DFT results

At the HSE06 level, Ga4AlB3P8 (space group #25) shows a theoretical smallest direct gap of 1.189 eV.
At the PBEsol level, Sc3Y2Ga2N7 (space group R3m) shows a theoretical smallest direct gap of 0.974 eV.
At the r²SCAN+D3(BJ) level, Mg2Al2S2Se3 (space group P-3m1) shows a theoretical smallest direct gap of 2.173 eV.
According to PBEsol+D3(BJ), ordered In0.75Ga0.25Te (space group #156) has a theoretical smallest direct gap of 0.146 eV.
According to B3PW91, Y6WSe12 (space group #148) has a theoretical smallest direct gap of 1.272 eV.
According to B3LYP, GeH3BCl5NSi (space group #11) has a theoretical smallest direct gap of 6.846 eV.
At the HSE06+D3(BJ) level, C6H2B2Cl2Se4 (space group #2) shows a theoretical smallest direct gap of 3.922 eV.
According to r²SCAN, Ca3YNP2 (space group #71) (on the lattice of Ca3LaNP2) has a theoretical smallest direct gap of 1.312 eV.